{"formula": "Mg2SiO4", "sg": "P-3m1", "case": "N on the O site (site 2 of 2), sublattice concentration 1/24", "xc": "PBEsol", "energy of substitution [eV]": 5.53}
{"formula": "In3As2Sb", "sg": "Pm", "case": "Se on the Sb site (site 1 of 2), sublattice concentration 1/4", "xc": "r2SCAN", "remark": "doubtful", "energy of substitution [eV]": -0.41}
{"formula": "Y2Ge2Te5", "sg": "P-3m1", "case": "Al on the Ge site, sublattice concentration 1/8", "xc": "LDA", "remark": "doubtful: it includes the strain energy of another functional's geometry", "energy of substitution [eV]": -0.17}
{"formula": "GeSb2S4", "sg": "R3m", "case": "Li on the Ge site, sublattice concentration 1/4", "xc": "PET-OMat-S (machine-learned potential)", "remark": "doubtful: it includes the strain energy of another functional's geometry", "energy of substitution [eV]": -1.50}
{"formula": "ordered Ge0.1Si0.9", "sg": "I-4", "case": "P on the Si site (site 1 of 3), sublattice concentration 1/27", "xc": "r2SCAN", "energy of substitution [eV]": 0.31}
{"formula": "SnGeSTe", "sg": "R3m", "case": "In substituting for Ge, 1 in 7", "xc": "r²SCAN+rVV10", "remark": "doubtful", "energy of substitution [eV]": -0.31}
{"formula": "Rb2PbO3", "sg": "Cmc21", "case": "Sn substituting for Pb, 1 in 6", "xc": "PBE", "energy of substitution [eV]": -2.16}
{"formula": "beta-Ge3N4", "sg": "P63/m", "case": "O substituting for N (site 2 of 2), 1 in 16", "xc": "SevenNet-0 (machine-learned potential)", "energy of substitution [eV]": -1.39}
{"formula": "Cs4Au7Sn2", "sg": "R-3m", "case": "Bi on the Sn site, sublattice concentration 1/4", "xc": "PBEsol", "energy of substitution [eV]": 0.43}
{"formula": "Ti2MnCo", "sg": "Fm-3m", "case": "W on the Ti site, sublattice concentration 1/16", "xc": "PBEsol", "energy of substitution [eV]": 1.00}
{"formula": "HgAlInS2Se2", "sg": "C2", "case": "Ga on the Hg site, sublattice concentration 1/5", "xc": "r2SCAN", "remark": "doubtful: it includes the strain energy of another functional's geometry", "energy of substitution [eV]": 0.22}
{"formula": "TiNbRu2", "sg": "Fm-3m", "case": "Fe on the Ru site, sublattice concentration 1/16", "xc": "LDA", "remark": "doubtful: it includes the strain energy of another functional's geometry", "energy of substitution [eV]": 0.14}